| crystal | symmetry | case | theory | remark | result |
|---|---|---|---|---|---|
| Ta(CH3)3Cl2 adsorbed on N-terminated ε-TaN(10-11) | - | - | detailed balance with unit sticking on r2SCAN+rVV10//rev-vdW-DF2 | the same calculation in rev-vdW-DF2 missed its lab check on binding energies; some starts fell apart, so it may be short-lived | log10 of the desorption rate constant in s⁻¹ (200 °C) -19.5; log10 of the desorption rate constant in s⁻¹ (300 °C) -12.6; log10 of the desorption rate constant in s⁻¹ (400 °C) -7.7 |
| gaseous Ta(NH2)3 | - | name: triamidotantalum | binary-encounter-Bethe (BEB) theory on Hartree-Fock orbitals with an ωB97M-V threshold | not checked against measurements; Hartree-Fock's electronic state may differ from DFT's | electron-impact ionization rate coefficient (Maxwellian electrons, kT = 2 eV) 2.5e-15 m³/s; electron-impact ionization rate coefficient (Maxwellian electrons, kT = 3 eV) 9.6e-15 m³/s; electron-impact ionization rate coefficient (Maxwellian electrons, kT = 5 eV) 3.6e-14 m³/s; electron-impact ionization rate coefficient (Maxwellian electrons, kT = 10 eV) 1.3e-13 m³/s |
| amorphous Al2O3 with 7.2 OH/nm² | - | reaction [C5H7O2]* + Mo(cht)(CO)3 → [C5H7O2]Mo(cht)(CO)2* + CO (Mo(cht)(CO)3 = tricarbonyl(cycloheptatriene)molybdenum) at a full inhibitor layer of acetylacetone (enol) (bound by Hacac + OH* → C5H7O2* + H2O; 3.6 per nm²), surface cell area 1.11 nm² | r2SCAN+rVV10 | an unconfirmed saddle; one patch of a glass that a learned potential made; the slab has a lower form | reacting Mo-O distance at the transition state 2.26 Å; reacting Mo-C distance at the transition state 2.86 Å |
| amorphous ternary oxide containing gallium and zinc in a mole ratio of 5 to 1 | - | O atom (bonded to 3 Ga; 2.73 Å from the defect) at interstitial H (charge -1; as H on metal; nearest metals Ga at 1.6 Å, Ga at 2.1 Å, Ga at 3.0 Å, Ga at 3.1 Å and Zn at 3.3 Å) | r2SCAN | such values missed their lab check; a learned potential made the glass; usually not the lowest form at this charge; includes a lasting rearrangement of the glass | quadrupole coupling C_Q of ¹⁷O 6.32 MHz; field-gradient asymmetry η 0.13 |
| the gas-phase dissociation POF3 → PF3 + O | - | - | ωB97M-V//ωB97X-D3(BJ) | not checked against measurements | bond dissociation energy at 0 K 5.43 eV |
| amorphous oxide with a metal composition of In:Ga:Zn = 1:1:2 | - | O atom (bonded to 1 In and 2 Ga; 2.41 Å from the defect) at interstitial H (charge -1; as a hydroxyl; nearest metals Ga at 2.4 Å, In at 2.7 Å, In at 2.8 Å, Zn at 3.0 Å and In at 3.0 Å) | r2SCAN | such values missed their lab check; a learned potential made the glass; it may ionize in a larger cell; metals trap two of the electrons, and in HSE06 such forms are almost never as stable as charge +1; includes a lasting rearrangement of the glass | quadrupole coupling C_Q of ¹⁷O 5.38 MHz; field-gradient asymmetry η 0.57 |
| Cu | Fm-3m | interstitial B, in the lowest form on its migration path | PBEsol | this method missed its lab check | isotropic principal value of the elastic dipole (positive if it expands the crystal) 10.2 eV |
| elementary step SiH2OC(CH3)(CHC(CH3)(O))(ads) → acac(ads) + SiH2(ads) on the Mo(110) surface | - | acac: acetylacetonate | RPBE//rev-vdW-DF2 | - | activation barrier from the adsorbed reactant 0.03 eV |